* 4H-SiC in P63mc, Ga on Si's site next to interstitial H, 4H polytype, charge -1, spin 1/2, on the quasi-cubic site of Si, about Cs symmetry, nucleus: Si with 4 C at 1.87 to 1.91 Å and 1 H at 1.95 Å, 1.95 Å from the atom with the most spin, mean of 2 alike: DD-PBE0 on HSE06 geometries (remark: this charge is never the stable one; the isotropic part lacks core polarization) ²⁹Si isotropic hyperfine coupling constant -32.0 MHz, anisotropic ²⁹Si hyperfine constant b (A∥ = a + 2b) 0.44 MHz
* diamond cubic Si in Fd-3m, Au on Si's site next to In on Si's site, charge 0, spin 1, about C3v symmetry, nucleus: Si with 3 Si at 2.33 to 2.35 Å and 1 In at 2.54 Å, 4.26 Å from the atom with the most spin, mean of 3 alike: hybrid DFT (HSE06) (remark: the ground state is unsure; the isotropic part lacks core polarization) ²⁹Si isotropic hyperfine coupling constant -6.07 MHz, anisotropic ²⁹Si hyperfine constant b (A∥ = a + 2b) -2.76 MHz